First-principles data

When hexagonal Mo2NbHfS8 (space group P-6m2) is calculated with HSE06+D3(BJ), the E_form is -1.2 eV atom⁻¹.

When monoclinic ordered Ba0.75Sr0.25CuO2 (space group Cm) is calculated with PBEsol+D3(BJ) (remark: doubtful: it includes the strain energy of another functional's geometry), the E_form is -1.8 eV atom⁻¹.